Calculated properties

compound  symmetry  system  method  remark  substitution energy [eV]
Cu₂CdSnSSe₃  No. 8  point defect Cl_{Se} (site 2 of 2), 1 in every 12 substituted  DFT (r2SCAN)  -  0.06
AgBi₂O₃F  No. 11  point defect Pb_{Ag}, 1 in every 4 substituted  SCAN+rVV10  doubtful: it includes the strain energy of another functional's geometry  0.15